{"compound": "copper germanide Cu3Ge", "space_group": "P63/mmc", "system": "(10-10) surface, 13.6 Å thin film", "method": "HSE12s", "remark": "doubtful: it includes the strain energy of another functional's geometry", "surface energy per unit area [J/m²]": 1.05}
{"compound": "CuHfNS", "space_group": "R-3m", "system": "(11-20) surface, 9.0 Å thin film", "method": "r2SCAN+D3(BJ)-ATM", "electron affinity (EA) [eV]": 4.03}
{"compound": "lanthanum tin lead oxide La4SnPbO10", "space_group": "P2/m", "method": "DFT-r2SCAN", "incompressibility [GPa]": 153}
{"compound": "Ca2PF", "space_group": "Pmmn", "system": "(010) surface, 4.2 Å thin film", "method": "DFT-HSE06", "calculated energy gap [eV]": 0.97}
{"compound": "intermetallic SrLaIr2Ga2", "space_group": "P-3m1", "system": "(11-20) surface, 4.3 Å thin film", "method": "vdW-DF-cx", "remark": "doubtful", "density of states within about 0.2 eV of the Fermi energy [states/eV per atom]": 0.580}
{"compound": "intermetallic La6Ag2Zn", "space_group": "P-3m1", "method": "PET-MAD-S 1.6 (machine-learned potential)", "atomic volume [A^3/atom]": 29.7}
{"compound": "intermetallic Rh5CoAl4", "system": "(110) slab, thickness ~8 Å, Cu replacing the outermost Al atoms", "method": "DFT-r2SCAN", "density of states within about 0.2 eV of the Fermi energy [states/eV per atom]": 0.665, "spin polarization ratio near the Fermi energy [%]": -14.44, "maximum local spin moment [μB]": 2.436}
{"compound": "D022 TiAl₃", "system": "bismuth substitutional on aluminum (site 2 of 2), 1 of 27 replaced", "method": "DFT-HSE06", "ΔE_sub [eV]": 1.22}